We ran r²SCAN on monoclinic La2PtSn3 (Cm, monoclinic) and found that its reflectance (450 nm) is 51 %, its reflectance (550 nm) is 54 %, its reflectance (633 nm) is 56 % and its reflectance (650 nm) is 56 %.
We ran r²SCAN on tetragonal BaMg4Zn4 (P42/nmc, tetragonal) and found that its field gradient Vzz (Ba) is -1.58 ×10²¹ V/m², its field gradient's asymmetry (Ba) is 0.00, its quadrupole coupling size (Ba) is 9.01 MHz, its highest NQR line (Ba) is 4.51 MHz, its field gradient Vzz (Mg) is -0.46 ×10²¹ V/m² and its field gradient's asymmetry (Mg) is 0.75.
When cubic ordered MgSe0.75S0.25 (Pm-3m, cubic) is calculated with r2SCAN shifted to the HSE06 gap, the refractive index at long wavelengths is 2.37, the electronic permittivity is 5.62, the refractive index at 589 nm is 2.47, the Abbe number is 19, the onset of direct absorption at 1 per μm is 3.93 eV and the calculated onset above band gap is 1.13 eV.
We ran r2SCAN+rVV10 on orthorhombic K6NbTlAs4 (Pnma, orthorhombic) and found that its mean Bader charge (K) is 0.75 e, its mean Bader charge (Nb) is 1.29 e, its mean Bader charge (Tl) is -0.08 e and its mean Bader charge (As) is -1.43 e.
When ErMnO3 (hexagonal, P63cm) is measured, the band gap is 1.6 eV (approximate value). We ran HSE06 on orthorhombic ErMnO3 (Pnma, orthorhombic) (remark: 4f levels left out) and found that its calculated least direct gap is 1.96 eV.
When orthorhombic AmP3O9 (C2221, orthorhombic) is calculated with r²SCAN, the sizes of spin moments (with spin-orbit coupling, Am) is 5.28 μB.
When Cu2ZnAlSe4 (I-42m) is calculated with r²SCAN, the volume is 22 Å³/atom.
We ran r2SCAN+rVV10 shifted to the HSE06 gap on Cs3Ca2NpS6 (C2/m) and found that its refractive index at long wavelengths is 2.16, its electronic permittivity is 4.69, its refractive index at 589 nm is 2.37, its birefringence at long wavelengths is 0.052, its birefringence at 589 nm is 0.151 and its onset of direct absorption at 1 per μm is 2.21 eV.